formula	symmetry	theory	result
Rb2S4Sr	I-42d	DFT (r2SCAN)	ε_elec from r2SCAN 3.26
LiO2V	C2/m	r2SCAN+U	cell volume per atom 8.9 A^3/atom